DFT results

At the LDA level, a two-dimensional crystal of ordered WS0.5Te1.5 (Pm, #6) (layer number N = 1) (remark: doubtful) shows a vacuum work function of 5.14 eV. At the HSE06 level, Mg4Ag5Sn (P4/mmm) shows a computed energy gap of 0.00 eV. According to HSE06, Sc substituting for Mg in MgPt3O6 (Cmmm) (1 in 4) (remark: doubtful: a hybrid seldom loses a moment, so this one has probably kept a false state from its start) has a computed largest gap near EF of 1.111 eV, a computed E_gap (HOMO-LUMO) of 0.000 eV, a net spin magnetization integrated over the cell of 0.000 μB and a largest local magnetic moment (spin contribution) of 0.000 μB. At the r²SCAN level, a (110)-oriented surface of Nb5Cu (P4/mmm, #123) (t_film = 4.7 Å) shows a surface energy per unit area of 2.26 J/m^2. According to HSE06, a (110)-oriented surface of WCr (Pm-3m, #221) (t_film = 10.6 Å) has a density of electronic states g(E) within roughly 0.2 eV on either side of the Fermi level of 0.513 states/eV per atom. At the r²SCAN+SOC level, Ge_C (site 4 of 6) in Zr2Ta2AlC3 (P3m1, #156) (site fraction 1/24) shows a density of electronic states g(E) within roughly 0.4 eV on either side of the Fermi level of 0.325 states/eV per atom. At the N12-SX level, a (100)-oriented surface of Ba2InO3Br (P4/nmm, #129) (t_film = 4.2 Å) shows a CBM depth below vacuum of 3.09 eV. At the EV93 level, a (100)-oriented surface of YCoSn (Pnma, #62) (t_film = 7.2 Å) shows a density of electronic states g(E) within roughly 0.2 eV on either side of the Fermi level of 0.627 states/eV per atom.